Computed values

According to rev-vdW-DF2, MoWTe4 (C2/m) (+2.4% uniaxial strain along [010]) has a maximum first-shell W–neighbour separation r_max of 2.748 Å and a ⟨ε⊥⟩ of -0.511 %. According to PBE+D3(BJ), orthorhombic Ca₂Cu (Pnma) (ε_[100] = +1.2%, uniaxial) has a cell volume per atom of 29.9 Å^3/atom. At the DFT-PBE level, rhombohedral EuZnSe₂ (R3̄m) shows a mass per unit volume of 6.443 g/cm^3, a mean nearest-neighbour distance of 2.834 Å, a lattice constant a of 4.108 Å, a c-axis lattice parameter of 19.85 Å and an average nearest-neighbor distance at the 6-coordinate Se site of 2.898 Å. At the PBE+D3(BJ) level, tetragonal K₂ZnH₂Br₂ (P4/mmm) shows a formation energy from the elements of -0.83 eV per atom.